First-principles data

## CrV2Se6 (C2/m, #12)
r²SCAN+rVV10 results
calculated layer band gap: 0.00 eV

## ordered Zr0.5Ti0.5Se2 (P2/m, #10)
HSE06 results
calculated layer band gap: 0.56 eV

## ZnAs2O4 (zinc metaarsenite) (P2_1/c, #14)
HSE06 results
calculated layer band gap: 5.08 eV

## SnS2 (tin disulfide) (P-3m1, #164)
HSE06 results
calculated layer band gap: 2.46 eV

## Ni(SCN)2 (C2/m)
HSE06 results
calculated layer band gap: 2.93 eV

## PbSbSe2F (P4/nmm)
HSE06 results
calculated layer band gap: 0.40 eV

## C12H10O2PbS2 (P2_1/c, #14)
HSE06 results
calculated layer band gap: 1.86 eV

## LiSbAt4 (C2/m, #12)
HSE06 results
calculated layer band gap: 1.86 eV